r2SCAN+rVV10//rev-vdW-DF2 run on AlHI₂* → AlI₂* + H* on Mo(110) (remark: the same calculation in rev-vdW-DF2 missed its lab check; a bond is so stretched that an adsorbate may be little more than its pieces; no saddle, as the path falls straight to the products; a reactant or product has no intact minimum; further bonds break past the saddle) finished: energy barrier of the proposed pathway from the adsorbed reactant = 0.18 eV
r2SCAN+rVV10//rev-vdW-DF2 run on the reaction Ru(C6H6)(chd)* → Ru(cyclo[CCHCHCHCHCH])(chd)* + H* on Ru(0001) precovered with 1.3 C6H6 per nm², 1.59 nm² cell, chd: 1,3-cyclohexadiene (remark: this method puts whole depositions too far uphill) finished: reaction energy with each species adsorbed separately = -2.59 eV
ωB97M-V/SMD//B3LYP-D4 run on second transition state in the aqueous cleavage of the Si-O bond of Si(OSiH3)2F-OSiH3 (a cluster model of SiO2) by HF with H3PO4, 3 further explicit waters, etchant at 1 mol/L, its parts already together, associative path; at this point: H transfer finished: Wiberg bond index of the Si–O bond to the leaving group = 0.45, IAO partial charge of the central Si = 1.96 e, IAO atomic charge on the departing O atom = -0.90 e
rev-vdW-DF2//r2SCAN+rVV10 run on fluorinated MgO(111) (13.1 bridging F/nm²) after O → 2 F exchange at 4.4 sites per nm², removal of one surface atom as MgF2(g), surface unit cell of 0.92 nm² (remark: not checked against measurements; a rebuilt layer, which a real surface needn't reach; an upper bound) finished: ΔE_removal at the most favorable site found, with any ligands drawn from the surface = 4.21 eV
r2SCAN+rVV10 run on SiMe3(NMe2) adsorbed on a free sheet of graphene, adsorbed as the whole molecule, 0.77 per square nanometre finished: closest nonbonded contact between adsorbate H and surface C = 2.74 Å
PBE0-D3(BJ)//ωB97X-D3(BJ) run on gas-phase dissociative electron attachment e⁻ + GeMe3(Me-amd) → GeMe3⁻ + Me-amd, Me-amd: N,N'-dimethylacetamidinato (remark: not checked against measurements) finished: thermochemical threshold at 0 K = 2.14 eV
r2SCAN+rVV10 run on a-SiOₓ (x = 1.75, Si₄₀O₇₀ model), reaction Si-O + NH3 → Si-NH2 + H-O of one molecule with one Si-O bond, at one 1.63 Å bond picked as typical, with the attacked Si bonded to 3 O and 1 Si, and the leaving O to 2 Si at an angle of 144° to the bond, in the product (remark: the glass is a bond-switching model; other bonds change too) finished: distance of the departing oxygen atom from the attacked silicon atom = 2.87 Å, d(Si–N) between the attacked atom and the N from the molecule = 1.78 Å, r(N_mol···H_transferred) = 3.27 Å, distance between the leaving O and the transferred H = 0.97 Å
r²SCAN run on silicon-I, Ge_{Si}–V_{Si} pair, spin-polarized, total moment 0 μB at charge state 0 and 1 μB at charge state -1, not the lowest-energy structure but a metastable one at charge state -1 (remark: the spin is unsure; such energies were too low in their lab check) finished: vertical transition energy for radiative electron capture, initial charge state 0 = 0.12 eV, E_abs for electron photoemission to the conduction band from q = -1 (vertical) = 0.38 eV, Eem^vert (h⁺ capture, initial q = -1) = 0.39 eV, E_opt (vertical), hole photoionization to the valence band from charge 0 = 0.66 eV